Simulation summary

v2-sregTM predicts that the neutral phosphorus self-interstitial (Pᵢ) in cubic P3 Ti4 (I4̄3d) (28-atom cell) has a density of electronic states g(E) within roughly 0.4 eV on either side of the Fermi level of 0.654 states/eV per atom.
PET-MAD-S 1.6+D3(BJ) (machine-learned potential) gives Cu2HfSSe2 (C2/m) an enthalpy of formation of -0.93 eV per atom.
r²SCAN predicts that the neutral oxygen vacancy (VO) (next to 2 Zr) in trigonal Ba3 O9 Ta1 Zr2 (P3̄m1) (30-atom cell) has an average nearest-neighbor outward relaxation at the defect site of 0.010 Å and a maximum host-atom displacement Δr_max of 0.028 Å.
r²SCAN predicts that tetragonal Cd2 Hg2 Mg1 Se5 (I4̄m2) has a hole effective mass mh* harmonically averaged over directions of 0.192 m_e.